CaMg2GaN3 (R3m) / DFT (r2SCAN) / largest squared coupling factor for thickness-extensional (TE) vibration of a plate: 5.0 % / largest longitudinal piezoelectric strain constant d$_{33}$*: 6.9 pC/N / maximum longitudinal piezoelectric constant e$_{33}$: 1.08 C/m² / highest longitudinal piezoelectric g coefficient: 60.5 mV m/N / hydrostatic piezoelectric coefficient d$_h$: 5.5 pC/N / orientation-optimized shear piezoelectric coefficient: 12.2 pC/N
SrZnOSe (P6$_3$mc, #186) / DFT (r2SCAN) / largest squared coupling factor for thickness-extensional (TE) vibration of a plate: 1.8 % / largest longitudinal piezoelectric strain constant d$_{33}$*: 5.7 pC/N / maximum longitudinal piezoelectric constant e$_{33}$: 0.42 C/m² / highest longitudinal piezoelectric g coefficient: 65.3 mV m/N / hydrostatic piezoelectric coefficient d$_h$: 1.6 pC/N / orientation-optimized shear piezoelectric coefficient: 13.0 pC/N
SrCdAsH (P3m1, #156) / DFT (r2SCAN) / largest squared coupling factor for thickness-extensional (TE) vibration of a plate: 19.0 % / largest longitudinal piezoelectric strain constant d$_{33}$*: 34.8 pC/N / maximum longitudinal piezoelectric constant e$_{33}$: 1.34 C/m² / maximum e$_{31}$,f: 0.77 C/m² / highest longitudinal piezoelectric g coefficient: 162.0 mV m/N / maximum piezoelectric energy-harvesting FOM (e$_{31}$,f)²/(ε_0ε_r): 3.6 GPa
KLaBi2O6 (R3) / DFT (r2SCAN) / largest squared coupling factor for thickness-extensional (TE) vibration of a plate: 14.9 % / largest longitudinal piezoelectric strain constant d$_{33}$*: 28.8 pC/N / maximum longitudinal piezoelectric constant e$_{33}$: 2.26 C/m² / highest longitudinal piezoelectric g coefficient: 81.8 mV m/N / hydrostatic piezoelectric coefficient d$_h$: 19.7 pC/N / orientation-optimized shear piezoelectric coefficient: 26.1 pC/N
γ-AgI / DFT (r2SCAN) / largest squared coupling factor for thickness-extensional (TE) vibration of a plate: 2.3 % / largest longitudinal piezoelectric strain constant d$_{33}$*: 15.2 pC/N / maximum longitudinal piezoelectric constant e$_{33}$: 0.23 C/m² / highest longitudinal piezoelectric g coefficient: 239.4 mV m/N / hydrostatic piezoelectric coefficient d$_h$: 0.0 pC/N / orientation-optimized shear piezoelectric coefficient: 26.3 pC/N
KAlF$_4$ (Amm2, #38) / DFT (r2SCAN) / largest squared coupling factor for thickness-extensional (TE) vibration of a plate: 2.3 % / largest longitudinal piezoelectric stress constant: 0.34 C/m²
SI$_2$ (P4$_2$nm, #102) / DFT (r2SCAN) / largest squared coupling factor for thickness-extensional (TE) vibration of a plate: 31.2 % / maximum longitudinal piezoelectric constant e$_{33}$: 1.70 C/m²
Mg$_2$TaN$_3$ (Cmc2$_1$, #36) / DFT (r2SCAN) / largest squared coupling factor for thickness-extensional (TE) vibration of a plate: 15.4 % / largest d$_{33}$ over all crystal orientations: 24.4 pC/N / largest longitudinal piezoelectric stress constant: 1.56 C/m² / highest longitudinal piezoelectric g coefficient: 174.2 mV m/N / hydrostatic piezoelectric coefficient d$_h$: 6.0 pC/N / orientation-optimized shear piezoelectric coefficient: 27.8 pC/N